The (100) facet of CoSe2 (cobalt diselenide) [C2/m, #12] (8.8 Å thin film) was studied in DFT (LDA) (remark: doubtful: it includes the strain energy of another functional's geometry), where its surface energy equals 0.80 J/m².

The (11-20) surface of Pt2Pd7 [P-31m] (9.5 Å film) was studied in DFT-r2SCAN, where its surface energy equals 1.77 J/m².